compound; case; theory; internuclear distance of the scissile Ge–Ge bond to the leaving group [Å]; interatomic distance between Ge and F in the new bond [Å]; angle subtended at the central atom by the added group and the leaving group [degrees]
first intermediate in the aqueous cleavage of the Ge-Ge bond of GeH2(GeH3)-GeH3 (a cluster model of germanium) by F⁻; "6 further explicit waters, etchant at 1 mol/L, direct path with no adduct; at this point: with the bond broken and a new group on the center"; B3LYP-D4/C-PCM; 3.552; 1.894; 161